Computed values

Yb2CdPb in Fm-3m by r²SCAN => mean Bader charge (Yb) 1.24 e, mean Bader charge (Cd) -0.94 e, mean Bader charge (Pb) -1.55 e
Ni3Pt4Sb in I4/mmm by r²SCAN => mean Bader charge (Ni) 0.38 e, mean Bader charge (Pt) -0.50 e, mean Bader charge (Sb) 0.87 e
La2RhIrGe2 in Pmc21 by r²SCAN => mean Bader charge (La) 1.43 e, mean Bader charge (Rh) -0.98 e, mean Bader charge (Ir) -1.32 e, mean Bader charge (Ge) -0.28 e
Ca2Os2I in P63/mmc by r2SCAN+rVV10 => mean Bader charge (Ca) 1.43 e, mean Bader charge (Os) -0.99 e, mean Bader charge (I) -0.87 e
Ta2Mn3Ru in P63/mmc by r²SCAN => mean Bader charge (Ta) 0.83 e, mean Bader charge (Mn) -0.09 e, mean Bader charge (Ru) -1.40 e
Mn4Pd5Cu in Pmmm by r²SCAN => mean Bader charge (Mn) 0.81 e, mean Bader charge (Pd) -0.67 e, mean Bader charge (Cu) 0.14 e
PbTe3 in Im-3m by r2SCAN+rVV10 => mean Bader charge (Pb) 0.71 e, mean Bader charge (Te) -0.24 e
ZrRhZnIn in F-43m by r²SCAN => mean Bader charge (Zr) 1.47 e, mean Bader charge (Rh) -1.40 e, mean Bader charge (Zn) -0.21 e, mean Bader charge (In) 0.14 e
Ag3BiTe4 in Pmn21 by r2SCAN+rVV10 => mean Bader charge (Ag) 0.12 e, mean Bader charge (Bi) 0.65 e, mean Bader charge (Te) -0.25 e
Sc2Mg2AgAu2Zn in P-4m2 by r²SCAN => mean Bader charge (Sc) 1.58 e, mean Bader charge (Mg) 1.57 e, mean Bader charge (Ag) -1.15 e, mean Bader charge (Au) -2.10 e, mean Bader charge (Zn) -0.94 e
Nd2Co3Al9 in Cmcm by r²SCAN => mean Bader charge (Nd) 1.19 e, mean Bader charge (Co) -3.05 e, mean Bader charge (Al) 0.75 e
CaNi2Ga3 in Cmcm by r²SCAN => mean Bader charge (Ca) 1.37 e, mean Bader charge (Ni) -0.50 e, mean Bader charge (Ga) -0.12 e
Y6MgAg5 in Immm by r²SCAN => mean Bader charge (Y) 1.50 e, mean Bader charge (Mg) 0.07 e, mean Bader charge (Ag) -1.82 e
Y4NiTeSe2 in P2/m by r2SCAN+rVV10 => mean Bader charge (Y) 1.67 e, mean Bader charge (Ni) -2.12 e, mean Bader charge (Te) -1.49 e, mean Bader charge (Se) -1.53 e
LaRhCuSn2 in P4/nmm by r²SCAN => mean Bader charge (La) 1.54 e, mean Bader charge (Rh) -0.83 e, mean Bader charge (Cu) -0.52 e, mean Bader charge (Sn) -0.10 e
MgPdIn4 in Cmcm by r²SCAN => mean Bader charge (Mg) 1.49 e, mean Bader charge (Pd) -1.35 e, mean Bader charge (In) -0.04 e
MgIrGe in Pnma by r²SCAN => mean Bader charge (Mg) 1.64 e, mean Bader charge (Ir) -1.55 e, mean Bader charge (Ge) -0.08 e
Sc3Ag2Zn3 in P-62m by r²SCAN => mean Bader charge (Sc) 1.55 e, mean Bader charge (Ag) -1.38 e, mean Bader charge (Zn) -0.63 e
BaPa(PO4)2 in C2/c by r²SCAN => mean Bader charge (Ba) 1.73 e, mean Bader charge (Pa) 2.82 e, mean Bader charge (P) 3.87 e, mean Bader charge (O) -1.54 e
BaMg2Tl2 in I4/mmm by r²SCAN => mean Bader charge (Ba) 1.25 e, mean Bader charge (Mg) 1.29 e, mean Bader charge (Tl) -1.92 e
RbAg2IBr6 in P1 by r2SCAN+rVV10 => mean Bader charge (Rb) 0.86 e, mean Bader charge (Ag) 0.51 e, mean Bader charge (I) 0.73 e, mean Bader charge (Br) -0.44 e
BaInIO6 in P312 by r²SCAN => mean Bader charge (Ba) 1.72 e, mean Bader charge (In) 1.99 e, mean Bader charge (I) 3.61 e, mean Bader charge (O) -1.22 e
NbVCu2Ge4 in P4mm by r²SCAN => mean Bader charge (Nb) 1.05 e, mean Bader charge (V) 1.00 e, mean Bader charge (Cu) -0.10 e, mean Bader charge (Ge) -0.46 e
W3MoTe2Se6 in P-6m2 by r2SCAN+rVV10 => mean Bader charge (W) 1.19 e, mean Bader charge (Mo) 0.61 e, mean Bader charge (Te) -0.29 e, mean Bader charge (Se) -0.60 e